DFT results

With DFT (PBEsol), we obtain for Y2PtAuZn2 (P4mm) (1 + 1 superlattice) (remark: doubtful: the k-mesh, or the interpolation on it, may be too coarse) a length of lattice vector a of 3.536 Å and a c of 9.151 Å.

Calculations on the aluminum gallium phosphide AlGaP₂ (P-4m2) (2 + 2 superlattice) with DFT (PBE) yield an arithmetic mean of the Voigt and Reuss shear moduli of 49.17 GPa, a polycrystalline Young's modulus (Hill) of 122.4 GPa, a ν (Hill average) of 0.244, a hardness (Vickers, empirical estimate) of 7.425 GPa, a longitudinal wave velocity of the polycrystalline aggregate of 6.785 km/s and a speed of sound (shear waves, polycrystal) of 3.946 km/s.

With SevenNet-l3i5 (machine-learned potential), we obtain for FeRuSiP (Pm) (1 + 1 superlattice) a V/N of 12.5 Å³/atom.

Calculations on chalcopyrite-type ZnGeP₂ with r2SCAN+D3(BJ) yield a calculated energy gap of 1.41 eV. In the lab, it shows a band gap of 2.2 eV (chalcopyrite, 0 K, direct).

With DFT-LDA, we obtain for a 2D form of SiTe₂ a calculated energy gap of 0.00 eV.

With DFT (PBEsol), we obtain for cubic AlAs a ΔE_f of -0.44 eV per atom. Experiment gives it a formation enthalpy of -116.3 kJ/mol, or -0.6027 eV/atom (zincblende, 300 K).

Calculations on intermetallic CoPtNi (P3m1) with PW91 yield a total magnetic moment per atom of 0.93 μB per atom.

With rev-vdW-DF2, we obtain for a sheet of CoCl2 (two layers, parallel, Cl over a deeper Cl) a total magnetic moment per atom of 1.00 μB per atom.

With MS2, we obtain for W4GeSi7 (Imm2) (remark: doubtful: it includes the strain energy of another functional's geometry) a ΔE_f of -0.17 eV per atom.

With DFT (PBE), we obtain for Ta₂CN (P-62m) (1 + 1 superlattice) a V/N of 11.9 Å³/atom.

Calculations on ZnCdSeTe (P3m1) (3 + 3 superlattice) with Stillinger-Weber (force field) yield a V/N of 28.0 Å³/atom.

Calculations on intermetallic PtNiCu (P3m1) with PET-OMat-S (machine-learned potential) yield a K_0 of 192 GPa.

Calculations on a sheet of ZrTiBr2 (two layers, parallel, Br over a hollow) with LDA (VWN) yield a DOS within ~0.2 eV of E_F of 0.606 states/eV per atom.

With r2SCAN meta-GGA, we obtain for AlGaCO (P3m1) (3 + 3 superlattice) a DOS within ~0.4 eV of E_F of 0.058 states/eV per atom.

Calculations on cubic Laves phase HfV₂ with DFT (PBEsol) yield a DOS within ~0.4 eV of E_F of 1.954 states/eV per atom.

Calculations on a 2D form of tantalum sulfide TaS₂ (two layers, parallel, S over S) with r2SCAN+D3(BJ) yield a length of lattice vector a of 3.370 Å, a ⟨d_NN⟩ of 2.466 Å, a distance between the outermost atomic planes of 9.530 Å and an interlayer separation d (center to center) of 6.496 Å.

Calculations on the barium tantalum oxide BaTaO₃ (Pm-3m) with DFT (PBEsol) yield a mass per unit volume of 9.018 g/cc, a ⟨d_NN⟩ of 2.204 Å, a length of lattice vector a of 4.070 Å and an avg. distance from Ta to its 6 NNs of 2.035 Å.

With HSE06+D3(BJ)-ATM, we obtain for the lanthanum scandium tantalum oxide LaScTa₂O₈ (Cm) a calculated energy gap of 4.98 eV.

With MEAM (force field), we obtain for LiMg (P-6m2) (3 + 3 superlattice) a V/N of 22.2 Å³/atom.

Calculations on intermetallic CaLa (P4/mmm) (1 + 1 superlattice) with RPBE yield a calculated energy gap of 0.00 eV.

Calculations on YScIn₂Al₂N₆ (P3m1) (1 + 1 superlattice) with DFT (PBEsol) yield a calculated energy gap of 1.39 eV.

Calculations on Ti₄P₂IBr (P-6m2) (1 + 1 superlattice) with DFT-LDA yield a DOS within ~0.4 eV of E_F of 0.653 states/eV per atom.

With MS2, we obtain for a 2D form of tin sulfide SnS₂ (two layers, turned 180°, S over S) a calculated energy gap of 1.86 eV.

Calculations on the hafnium titanium nitride HfTiN₂ (C2/m) with PET-OMat-S (machine-learned potential) yield a V/N of 10.8 Å³/atom.